| formula | symmetry | theory | absorption of a small sphere in water (400 to 700 nm) [μm²/μm³] | absorption of a small sphere in water (700 to 1350 nm) [μm²/μm³] |
|---|---|---|---|---|
| Ba4 In2 Mg1 | No. 166 | r2SCAN | 28 | 9.0 |
| Al1 Nb2 Zr1 | No. 63 | r2SCAN | 15 | 4.5 |
| Ga4 Mg2 Nb1 | No. 139 | r2SCAN | 11 | 7.6 |
| Rh3 Si2 Y1 | No. 74 | r2SCAN | 17 | 4.9 |
| Pt1 S2 Te3 Y6 | No. 12 | r²SCAN+rVV10 | 16 | 12 |
| Ga1 Pd6 Sn2 | No. 189 | r2SCAN | 18 | 8.7 |
| Ag3 Cu1 Sn4 Sr2 | No. 115 | r2SCAN | 24 | 6.2 |
| Cr1 Ga4 | No. 229 | r2SCAN | 7.1 | 2.8 |
| LaScNi4 | F-43m | r2SCAN | 13 | 4.0 |
| Nb2Pt3 | Immm | r2SCAN | 11 | 4.8 |
| Ni3Al2 | P4/mmm | r2SCAN | 23 | 6.3 |
| Pt3 Sb1 Sn2 | No. 63 | r2SCAN | 19 | 5.9 |